Within r²SCAN, BaYIO6 (space group P312) is found to have a nearest neighbours (I–O) of 1.89 Å, a nearest neighbours (Y–O) of 2.26 Å and a nearest neighbours (Ba–O) of 2.72 Å. Within r²SCAN, Ta5WMo6 (space group Immm) is found to have a nearest neighbours (W–Mo) of 2.75 Å and a nearest neighbours (Ta–Mo) of 2.76 Å. Within r²SCAN, Ag2PdCl6 (space group Pnnm, no. 58) is found to have a nearest neighbours (Pd–Cl) of 2.34 Å and a nearest neighbours (Ag–Cl) of 2.61 Å. K2CuF4 (space group I4/mmm, no. 139) was studied in r²SCAN, where its nearest neighbours (Cu–F) equals 1.92 Å and its nearest neighbours (K–F) equals 2.62 Å. Within r²SCAN, CsNbF6 (space group R-3, no. 148) is found to have a nearest neighbours (Nb–F) of 1.91 Å and a nearest neighbours (Cs–F) of 3.11 Å. LaFeSi2 (space group R-3m, no. 166) was studied in r²SCAN, where its nearest neighbours (Fe–Si) equals 2.38 Å and its nearest neighbours (La–Si) equals 3.12 Å. Within r²SCAN, CaRu2AsP (space group I4mm, no. 107) is found to have a nearest neighbours (Ru–P) of 2.31 Å, a nearest neighbours (Ru–As) of 2.43 Å and a nearest neighbours (Ca–As) of 3.19 Å. C4H8Br2CdN8 (space group P21/c, no. 14) was studied in r2SCAN+rVV10, where its nearest neighbours (N–H) equals 1.01 Å, its nearest neighbours (C–N) equals 1.18 Å, its nearest neighbours (Cd–N) equals 2.31 Å and its nearest neighbours (H–Br) equals 2.41 Å. Within r²SCAN, MnCu12Ga3 (space group P4/mmm, no. 123) is found to have a nearest neighbours (Cu–Cu) of 2.56 Å, a nearest neighbours (Cu–Ga) of 2.56 Å and a nearest neighbours (Mn–Cu) of 2.59 Å. Within r²SCAN, LaMg5Zn2 (space group Immm, no. 71) is found to have a nearest neighbours (Mg–Zn) of 2.72 Å and a nearest neighbours (La–Zn) of 3.25 Å. HgSnBi2 (space group Pmmn, no. 59) was studied in r2SCAN+rVV10, where its nearest neighbours (Hg–Bi) equals 3.09 Å and its nearest neighbours (Sn–Bi) equals 3.09 Å. Within r²SCAN, ZrVIr (space group Imma, no. 74) is found to have a nearest neighbours (V–V) of 2.50 Å, a nearest neighbours (V–Ir) of 2.59 Å and a nearest neighbours (Zr–V) of 2.97 Å.